| formula | system | functional | remark | ¹⁷O QCC (C_Q) [MHz] |
|---|---|---|---|---|
| a-InGaZnO₄ (cooling rate 3 K/ps) | O atom (bonded to 1 In, 1 Ga and 2 Zn; to 1 In, 1 Ga and 1 Zn without the defect; 3.87 Å from the defect) at an O vacancy holding two H (charge +2; as one H on metal and a hydroxyl; the missing O was bonded to 2 In, 1 Ga and 1 Zn; nearest metals Ga at 1.9 Å, Zn at 2.1 Å, In at 2.3 Å, In at 2.5 Å and Zn at 3.3 Å) | HSE06 on r2SCAN geometries | such values missed their lab check; a learned potential made the glass; the sign means little, as η is near 1 | 4.33 |